## SnTi2 in P63/mmc, hexagonal
WC results
remark: doubtful
density of states N(E) averaged over approximately EF ± 0.2 eV: 0.564 states/eV per atom

## In2AuPt in P-3m1, trigonal
r2SCAN meta-GGA results
volume: 21.4 Å³ per atom

## GaAu2BaGe in I-4m2, tetragonal, ε_biax = -2.25% in the (110) plane
r2SCAN meta-GGA results
lattice strain perpendicular to the (110) planes: 3.291 %

## CrV2S6 in P-31m, trigonal
MS1 results
remark: doubtful: it includes the strain energy of another functional's geometry
ΔE_mix vs. P-3m1 VS2 and P-3m1 CrS2: -6.235 meV per atom

## InNi6Ti in P4/mmm, tetragonal
HSE06 hybrid DFT results
calculated bandgap: 0.00 eV

## HgPbNaKCl6 in R3, rhombohedral
DFT-LDA results
average electron effective mass: 0.67 mₑ

## ordered Mg0.75Cd0.25F2 in Immm, orthorhombic
TPSSh results
calculated bandgap: 6.39 eV

## Ti3NbC2N2 in Pmm2
rVV10 results
density of states N(E) averaged over approximately EF ± 0.2 eV: 0.660 states/eV per atom
electron spin polarization in an energy window around EF: 17.23 %
maximum atom-resolved spin moment: 0.313 μ_B

## AuNbTi in P4/nmm, tetragonal
DFT (PBEsol) results
second-order elastic constant C33: 249.4 GPa
second-order elastic constant C44: 55.33 GPa
Poisson's ratio νH in the Hill approximation: 0.348
polycrystalline longitudinal elastic wave velocity vl: 4.668 km/s
transverse sound velocity vt of the polycrystalline aggregate: 2.254 km/s
Debye temperature (elastic): 294.7 K

## AlAu2Zn in P4/mmm, tetragonal, cell parameters taken from MgAu2Al
SCAN+rVV10 results
density of states N(E) averaged over approximately EF ± 0.2 eV: 0.239 states/eV per atom
mean magnitude of the group velocity on the Fermi surface: 12.95 10⁵ m/s

## ZrRuCoAl in F-43m
vdW-DF2 results
density of states N(E) averaged over approximately EF ± 0.2 eV: 0.167 states/eV per atom
mean magnitude of the group velocity on the Fermi surface: 3.206 10⁵ m/s

## Zn4CaTe5 in I-4m2, tetragonal
HISS results
calculated minimum direct band gap: 2.464 eV